## amorphous oxide of Ga and Zn in the atomic ratio 5:1, Ga atom (bonded to 5 O; 3.16 Å from the defect) at interstitial H (charge -1; as H on metal; nearest metals Ga at 1.6 Å, Ga at 2.7 Å, Ga at 3.2 Å, Ga at 3.2 Å and Zn at 3.4 Å)
HSE06 on r²SCAN geometries results
remark: such values missed their lab check; a learned potential made the glass; usually not the lowest form at this charge; includes a lasting rearrangement of the glass
⁷¹Ga NMR quadrupolar coupling parameter C_Q: -16.2 MHz

## amorphous Ga2O3, Ga atom (bonded to 5 O; 2.39 Å from the defect) at an O vacancy holding two H (charge 0; as two H on metals; the missing O was bonded to 3 Ga; nearest metals Ga at 1.8 Å, Ga at 1.9 Å, Ga at 2.0 Å, Ga at 2.8 Å and Ga at 3.2 Å)
LAK on r²SCAN geometries results
remark: such values missed their lab check; a learned potential made the glass
⁷¹Ga NMR quadrupolar coupling parameter C_Q: -17.4 MHz

## amorphous oxide of Ga and Zn in the atomic ratio 2:1, Ga atom (with a share of the trapped electrons; neighbours O at 1.87, 1.89 and 1.97 Å; nearest metal Ga at 2.43 Å; 3.09 Å from the defect) at interstitial H (charge -1; as a hydroxyl; nearest metals Ga at 2.5 Å, Ga at 2.5 Å, Ga at 2.6 Å, Ga at 3.0 Å and Ga at 3.1 Å)
HSE06 on r²SCAN geometries results
remark: such values missed their lab check; a learned potential made the glass; metals trap two of the electrons; includes a lasting rearrangement of the glass; the sign means little, as η is near 1
⁷¹Ga NMR quadrupolar coupling parameter C_Q: 24.0 MHz
η (EFG): 0.87

## amorphous oxide of In and Ga in the atomic ratio 1:2, Ga atom (bonded to 4 O; 3.74 Å from the defect) at interstitial H (charge -1; as a hydroxyl; nearest metals Ga at 2.4 Å, In at 2.8 Å, Ga at 2.9 Å, Ga at 3.1 Å and Ga at 3.4 Å)
HSE06 on r²SCAN geometries results
remark: such values missed their lab check; a learned potential made the glass; metals trap two of the electrons, and in HSE06 such forms are almost never as stable as charge +1
⁷¹Ga NMR quadrupolar coupling parameter C_Q: -11.7 MHz